Calculated properties

Formula; Symmetry; Case; Functional; Remark; Result
Sc5SeO4; R-3m, #166; -; HSE06 hybrid DFT; -; volume per atom 12.5 Å³ per atom
PbZnSSe; P6_3mc, #186; -; TASK; doubtful; directional harmonic mean hole mass ⟨1/m_h*⟩⁻¹ 0.733 m_0
C4H6N2O4; P-1, #2; P = 2 GPa; rVV10; doubtful; directional harmonic mean hole mass ⟨1/m_h*⟩⁻¹ 3.083 m_0
Ag5Cu3; I4mm; -; EAM (force field); -; min. optical phonon freq. at Γ (imag. as negative) 86.04 cm⁻¹
Y2Sc3GaN6; Pm, #6; -; PET-OMAD-S (machine-learned potential); -; min. optical phonon freq. at Γ (imag. as negative) 47.58 cm⁻¹
BeCd3Se2Te2; Pmm2, #25; -; WC; -; calculated band gap 0.61 eV
V3WCN2; Imm2, #44; under biaxial strain of +2.4% in the (010) plane; PBEsol+DMFT; -; "maximum long-time d-shell magnetic moment in the paramagnetic phase 0.308 μB; max. instantaneous d moment 1.821 μB; mass enhancement m*/m 1.353"
MgCdCo2O4; Cmmm; -; PBEsol+SOC; -; "electronic density of states near the Fermi level (within about 0.2 eV) 1.039 states/eV per atom; max. atomic spin moment m_s 2.539 μB; highest atom-resolved orbital moment m_L in absolute value 0.164 μB"